DFT results

monoclinic HfO2 (P21/c, no. 14), nearest-neighbor N_O–Ta_Hf pair, O site with Hf coordination number 4 and average bond distance 2.20 Å, supercell moment 0 μB for charge 0, 1 μB for charge -1 | HSE06 (remark: such barriers missed their lab check, and real ones can be far lower) | height of the crossing point above the initial-state minimum in the configuration coordinate diagram, electron capture at q = 0 0.01 eV | Marcus barrier for electron capture in charge state 0 0.01 eV
bare Pd(111), C atom (bonded to 2 H, O and C) of intact adsorbed EtOH, coverage 0.95 per nm² | RPBE ΔSCF on r2SCAN+rVV10 geometries | C 1s binding energy (referenced to the Fermi level, calibrated to one measured line) 285.88 eV